Calculated properties

Compound  Space group  Theory  Shear modulus [GPa]  E-modulus [GPa]  measured
monoclinic LiNi3O4  C2/m, monoclinic  r2SCAN+U  96.1  244  -
rhombohedral ordered Hf0.5Zr1.5C  R-3m, rhombohedral  r²SCAN  65.7  169  -
rhombohedral Li4BaSb2  R-3m, rhombohedral  r2SCAN+rVV10  26  60  -
monoclinic Ca2Al7  C2/m, monoclinic  r²SCAN  33  83  -
hexagonal Ti3Co2Ga3  P-62m, hexagonal  r²SCAN  84  212  -
rhombohedral NaSrBr3  R-3, rhombohedral  r2SCAN+rVV10  7  19  -
hexagonal Zr3Al3C5  P63/mmc, hexagonal  r²SCAN  165  391  shear modulus = 157 GPa (ceramic), Young's modulus = 374 GPa (ceramic)
orthorhombic HfTa5Mo6  Immm, orthorhombic  r²SCAN  63  172  -
rhombohedral Cd3In2Se6  R3, rhombohedral  r2SCAN+rVV10  14  37  -
monoclinic SrCoF5  P21/c, monoclinic  r2SCAN+U  29  76  -
orthorhombic ScCoSi  Pnma, orthorhombic  r²SCAN  89  217  -
rhombohedral HfFe3Co8Ga4  R-3m, rhombohedral  r²SCAN  94  242  -